Compound, System, Method, Remark, Result
process AgO(g) + e⁻ → Ag⁺(g) + O(g) + 2e⁻, -, B2GP-PLYP-D3(BJ)//ωB97X-D3(BJ), not checked against measurements, thermodynamic threshold energy at 0 K 9.40 eV
anatase cell of 8 TiO2 units in which lanthanum replaces 1 of the titanium atoms and chlorine replaces 1 of the oxygen atoms, "lowest in energy of the configurations sampled, Cm structure relaxed to zero stress, undistorted anatase axes a ≤ b", PBEsol on r2SCAN+rVV10 geometries, not checked against measurements; the anatase cell is partly reconstructed; its symmetry isn't settled, "avg. Cl Born effective charge (BEC, aa component) -0.54 e; average Born dynamical charge of Cl along b -2.54 e; mean cc component of the Born effective charge tensor of Cl -1.35 e; avg. O Born effective charge (BEC, aa component) -3.18 e; average Born dynamical charge of O along b -2.54 e; mean cc component of the Born effective charge tensor of O -2.68 e"